DFT results

| Compound | Space group | Functional | Result |
|---|---|---|---|
| HfZrSe4 (hafnium zirconium selenide) | Pc | PBE | average nearest-neighbor distance around Zr (CN = 7) 2.774 Å |
| Hf4Zr3ScSi4Ge4 | Cm | PBEsol | average nearest-neighbor distance around Zr (CN = 7) 2.786 Å; average nearest-neighbor distance around Sc (CN = 7) 2.780 Å |